DFT results

| Formula | Case | Method | Remark | Initial-state O 1s binding-energy shift (relative to its element's mean in the defect-free film) [eV] | Initial-state O 1s binding-energy shift (relative to the same atom without the defect) [eV] |
|---|---|---|---|---|---|
| melt-quenched amorphous InGaZnO₄ (quench rate 270 K/ps) | O atom (bonded to 1 In, 1 Ga and 1 Zn; 3.06 Å from the defect) at an O vacancy (charge +2; the missing O was bonded to 1 In and 2 Zn; nearest metals Zn at 2.6 Å, Zn at 2.7 Å, In at 3.1 Å, Zn at 3.5 Å and Ga at 3.6 Å) | r2SCAN | not checked against measurements; a learned potential made the glass; includes a lasting rearrangement of the glass; without the cell's charged background, about 0.2 eV higher per unit of positive charge; with the core hole its sign may differ | 0.45 | 0.61 |
| amorphous indium gallium zinc oxide with an atomic ratio of In:Ga:Zn = 3:1:2 | O atom (bonded to 1 In, 1 Ga and 2 Zn; 2.77 Å from the defect) at an O vacancy holding one H (charge +1; as H on metal; the missing O was bonded to 1 In and 3 Zn; nearest metals Zn at 2.0 Å, In at 2.1 Å, Zn at 2.4 Å, Zn at 2.5 Å and Zn at 3.4 Å) | r2SCAN | not checked against measurements; a learned potential made the glass; without the cell's charged background, about 0.2 eV higher per unit of positive charge; with the core hole its sign may differ | 0.15 | 0.31 |
| amorphous oxide of In and Zn in the atomic ratio 1:3 | O atom (bonded to 2 In and 2 Zn; 3.30 Å from the defect) at interstitial H (charge +1; as a hydroxyl; nearest metals Zn at 2.4 Å, Zn at 2.5 Å, Zn at 2.5 Å, Zn at 2.5 Å and In at 2.6 Å) | r2SCAN | not checked against measurements; a learned potential made the glass; without the cell's charged background, about 0.2 eV higher per unit of positive charge; with the core hole its sign may differ | 0.29 | -0.16 |
| amorphous In-Ga oxide (In:Ga = 3:1) | O atom (bonded to 2 In and 1 Ga; 1.97 Å from the defect) at an O vacancy holding one H (charge -1; as H on metal; the missing O was bonded to 1 In and 2 Ga; nearest metals Ga at 1.8 Å, In at 2.0 Å, Ga at 2.7 Å, Ga at 3.0 Å and Ga at 3.5 Å) | r2SCAN | not checked against measurements; a learned potential made the glass; it may ionize in a larger cell; metals trap two of the electrons, and in HSE06 such forms are almost never as stable as charge +1; without the cell's charged background, about 0.2 eV higher per unit of positive charge; with the core hole its sign may differ | -0.79 | 0.20 |
| amorphous In-Ga-Zn oxide (In:Ga:Zn = 2:1:2) | O atom (bonded to 1 In, 1 Ga and 2 Zn; 3.54 Å from the defect) at interstitial H (charge -1; as H on metal; nearest metals Zn at 1.8 Å, In at 1.9 Å, Zn at 2.4 Å, In at 3.3 Å and Zn at 3.4 Å) | r2SCAN | not checked against measurements; a learned potential made the glass; usually not the lowest form at this charge; without the cell's charged background, about 0.2 eV higher per unit of positive charge; with the core hole its sign may differ | 0.16 | -0.04 |
| amorphous indium gallium zinc oxide with an atomic ratio of In:Ga:Zn = 1:1:4 | O atom (bonded to 1 In and 2 Zn; 3.47 Å from the defect) at interstitial H (charge +1; as a hydroxyl; nearest metals Zn at 2.4 Å, Zn at 2.4 Å, Zn at 2.5 Å, Zn at 2.7 Å and Zn at 2.8 Å) | r2SCAN | not checked against measurements; a learned potential made the glass; without the cell's charged background, about 0.2 eV higher per unit of positive charge; with the core hole its sign may differ | -0.69 | -0.04 |
| amorphous indium gallium zinc oxide with an atomic ratio of In:Ga:Zn = 3:2:1 | O atom (bonded to 2 In, 1 Ga and 1 Zn; 2.64 Å from the defect) at interstitial H (charge +1; as a hydroxyl; nearest metals In at 2.4 Å, In at 2.6 Å, Ga at 2.6 Å, Ga at 2.6 Å and Zn at 2.7 Å) | r2SCAN | not checked against measurements; a learned potential made the glass; without the cell's charged background, about 0.2 eV higher per unit of positive charge; with the core hole its sign may differ | 0.15 | 0.08 |
| glassy Ga₂O₃ | O atom (bonded to 3 Ga; 3.10 Å from the defect) at an O vacancy (charge 0; the missing O was bonded to 3 Ga; nearest metals Ga at 1.5 Å, Ga at 1.7 Å, Ga at 2.2 Å, Ga at 3.3 Å and Ga at 3.5 Å) | r2SCAN | not checked against measurements; a learned potential made the glass; with the core hole its sign may differ | 0.04 | -0.07 |